DFT results

compound & symmetry & system & functional & remark & result \\
\hline
orthorhombic ZrSi2 & Cmcm & Zr self-interstitial & RPBE & the same calculation in r2SCAN missed its lab check on diffusion in compounds; a lower path may exist; the path runs obliquely to this direction & migration energy along the c axis 0.60 eV \\
low-density amorphous structure of InGaZnO4 at 5.24 grams per cubic centimetre & - & O vacancy with one H 3.9 Å away (charge 0; as H on metal; the missing O was bonded to 1 In, 2 Ga and 1 Zn; the metals nearest to the vacant site are In at 2.0 Å, Zn at 2.3 Å, Zn at 2.4 Å, In at 2.6 Å and Zn at 3.5 Å) & DFT-HSE06 & not checked against measurements; a learned potential made the glass; it may ionize in a larger cell & energy of charge state q minus the mean energy of states q−1 and q+1 (q is never stable when positive) 0.94 eV \\
rutile TiO2 & P4_2/mnm & Ir on the Ti site, net spin 2 μB at charge +1 and 1 μB at charge 0 & DFT-HSE06 & depends on the cell's size; the host also self-traps holes; such energies were too low in their lab check & vertical emission energy for radiative hole capture at charge state 0 0.82 eV; vertical optical transition energy for hole ionization at q = +1 2.25 eV \\
perovskite BaTiO3:Nd,Al (6 Nd_Ba + 6 Al_Ti per 8 f.u.) & - & one quasi-random cell, stress-free, space group Ama2, pseudocubic axes a ≤ b ≤ c & PBEsol on r²SCAN+rVV10 geometries & not checked against measurements & mean O Born charge Z* parallel to a -2.58 e; average Born effective charge of O along the b axis -2.58 e; average Born effective charge of O along the c axis -2.58 e \\
Mo & Im-3m & dissolved Y & optB86b-vdW on r²SCAN geometries & the same calculation in r2SCAN missed its lab check on differences between solutes & activation energy for vacancy-mediated diffusion at equilibrium, referenced to the most stable site 3.87 eV \\
HfO2 & Pca21 & F on O's site next to Sc on Hf's site, charge -1, spin 1/2, on the O site with 3 Hf at a mean 2.10 Å, about C1 symmetry, nucleus: Hf with 7 O at 2.05 to 2.23 Å, 3.41 Å from the atom with the most spin & DFT-HSE06 & hardly checked against measurements for such a metal; this charge is never the stable one; the electron may be partly the host's own; the orbital term is left out, and may be large; the isotropic part lacks core polarization & ¹⁷⁷Hf Fermi contact hyperfine interaction 32.6 MHz; ¹⁷⁷Hf anisotropic hyperfine parameter b (A∥ = a + 2b) -0.90 MHz \\
reaction AlH2(N(CH3)3)* → AlH2* + N(CH3)3* on Al/Cu-terminated θ-CuAl2(101) & - & - & harmonic transition-state theory on r²SCAN+rVV10//rev-vdW-DF2 & the same calculation in rev-vdW-DF2 missed its lab check on barriers & log10 of the forward rate constant in s⁻¹ at 200 °C 5.2; log10 of the forward rate constant in s⁻¹ at 300 °C 6.8; log10 of the forward rate constant in s⁻¹ at 400 °C 7.8; log10 of the reverse rate constant in s⁻¹ at 300 °C, per site at unit coverages 6.8 \\
OH/H2O-terminated GaN(0001) (3:1, one adsorbate on each top Ga atom) & - & Si atom (in SiH3; bonded to 3 H, and to O of the surface) of the adsorbed product of the step O-H* + SiH3(NiPr2) → O-SiH3* + HNiPr2, coverage 0.95 per nm² & HSE06 ΔSCF on r²SCAN+rVV10 geometries & its lab check passed, but had no case like this; the slab has an unscreened polarization field; the surface is metastable, as it has a lower form; the slab's own field lowers the top's lines by roughly 0.2 eV against the substrate's; the product may have lower forms & binding energy Eb of the silicon 2p3/2 level with respect to the vacuum level of the surface without adsorbates (calibrated to one measured line) 105.88 eV \\